Computed values

Within r2SCAN+U, cubic perovskite AgNiF$_3$ is found to have an average atomic basin volume of silver from Bader analysis of 18.6 Å^3, an average atomic basin volume of nickel from Bader analysis of 8.1 Å^3 and an average atomic basin volume of fluorine from Bader analysis of 11.6 Å^3.

Within r²SCAN, BaCaHfSnO$_6$ in F$\bar{4}$3m is found to have an average atomic basin volume of barium from Bader analysis of 21.4 Å^3, an average atomic basin volume of calcium from Bader analysis of 13.9 Å^3, an average atomic basin volume of hafnium from Bader analysis of 9.5 Å^3, an average atomic basin volume of tin from Bader analysis of 9.3 Å^3 and an average atomic basin volume of oxygen from Bader analysis of 14.0 Å^3.

Within r²SCAN, Cu$_5$S$_4$ in I$\bar{4}$2m is found to have an average atomic basin volume of copper from Bader analysis of 12.3 Å^3 and an average atomic basin volume of sulfur from Bader analysis of 21.5 Å^3.

SrIr$_3$B$_2$ in P6/mmm was studied in r²SCAN, where its average atomic basin volume of strontium from Bader analysis equals 15.0 Å^3, its average atomic basin volume of iridium from Bader analysis equals 17.8 Å^3 and its average atomic basin volume of boron from Bader analysis equals 6.9 Å^3.